Calculated properties

## amorphous In-Ga-Zn-O (In:Ga:Zn = 2:1:2), O atom (bonded to 1 In, 1 Ga and 1 Zn; 3.05 Å from the defect) at interstitial H (charge -1; as a hydroxyl; nearest metals Zn at 2.4 Å, In at 2.5 Å, Zn at 2.6 Å, Zn at 3.0 Å and In at 3.0 Å)
DFT-r2SCAN results
remark: not checked against measurements; a learned potential made the glass; it may ionize in a larger cell; metals trap two of the electrons, and in HSE06 such forms are almost never as stable as charge +1; includes a lasting rearrangement of the glass; without the cell's charged background, about 0.2 eV higher per unit of positive charge; with the core hole its sign may differ
O 1s XPS binding energy shift (initial-state approximation) referenced to the mean of all O sites in the defect-free film: -0.16 eV
initial-state O 1s core-level shift (CLS) from the same atom's binding energy in the pristine structure: 0.09 eV

## Q³ α-cristobalite SiO2(101) surface (4.9 SiOH nm⁻²), band of the bend of OH bonded to Si (mixed with the Si-O stretch of OH bonded to Si; the lower in wavenumber of 2 such; one mode per cell) at the reacting site before the step O-HfCl3* + tBuOH → O-HfCl2(OtBu)* + HCl (earlier: HfCl4 binds at O-H and loses Cl as HCl), 1.6 nm² surface cell
rev-vdW-DF2 results
remark: such values missed their lab check in r2SCAN+rVV10
harmonic frequency: 858 cm^-1

## clean Ta-terminated θ-TaN(0001) surface with an adsorbed Zn_3 cluster, most stable configuration found, no reaction with the surface
DFT-PBEsol results
remark: the same calculation in r2SCAN+rVV10 missed its lab check
E_b = [n E_adatom/slab − E_cluster/slab − (n − 1) E_slab]/n: -0.01 eV
adatom detachment energy (one atom, final state an isolated adatom): 0.03 eV
E/atom above the bulk metal: -0.48 eV
average binding energy per atom of the supported cluster, free-atom reference (positive = bound): 2.06 eV

## WHF5 + SiH4 → WH2F4 + SiH3F (gas-phase ligand exchange)
transition-state theory with Eckart tunneling on CCSD(T)//ωB97X-D3(BJ) results
remark: not checked against measurements; its basis overbinds saddles with such heavy atoms, so the barrier is probably too low
common logarithm of the high-pressure limiting rate coefficient in cm³ molecule⁻¹ s⁻¹ at 100 °C: -17.4
common logarithm of the high-pressure limiting rate coefficient in cm³ molecule⁻¹ s⁻¹ at 200 °C: -16.6
common logarithm of the high-pressure limiting rate coefficient in cm³ molecule⁻¹ s⁻¹ at 300 °C: -16.1
common logarithm of the high-pressure limiting rate coefficient in cm³ molecule⁻¹ s⁻¹ at 400 °C: -15.7

## O-vacancy–2H complex near the interface of an orthorhombic HfO2(100) layer on amorphous SiO2, within orthorhombic-phase HfO2 at a distance of 0.3 Å from interface 1
DFT-HSE06 results
remark: one site in one model
total spin moment in charge state 0: 0.00 μB

## Ge DB backed by three Ge atoms near the Ge(001)/GeO2 interface, 0.9 Å into the Ge from interface 1, total charge 0, reaction: Ge• + HCl → Ge-Cl + H
HISS results
remark: one path at one site in one model; an end point may not be fully relaxed; may include a change elsewhere in the stack; not checked against measurements
IS energy referenced to the separated reactants, neutral dangling bond and gas-phase HCl: 0.56 eV
apparent reaction barrier measured from the isolated neutral dangling bond and gaseous HCl: 2.09 eV
final-state energy relative to the isolated neutral dangling bond and gas-phase HCl: 1.71 eV
ΔE of reaction, isolated reactants to isolated products: 1.66 eV

## a free-standing (001) film of 6 cation layers cut from polar orthorhombic (Pca21) HfO2, polar axis c, 1×2 cell, with 3 × (F⁻ added on the positive face and O replaced by F on the negative face) per 52 Å² cell
HSE06 on r2SCAN+rVV10 geometries results
remark: not checked against measurements; it may have no barrier to the lower form; only metastable; the k-mesh can miss a band edge
electron affinity from the bulk CBM at the negative polar surface: 2.46 eV

## the aqueous cleavage of the Si-Si bond of Si(SiH3)(OH)2-SiH3 (a cluster model of silicon) by water, 6 further explicit waters, in pure water, associative path
LC-ωPBE-D3(BJ)/SMD//B3LYP-D4 results
remark: this method missed its lab check
activation free energy at 25 °C (largest rise from the reactants or any earlier minimum): 92.6 kJ mol⁻¹
common logarithm of the transition-state theory (TST) rate per bond per second in pure water at 25 °C: -3.4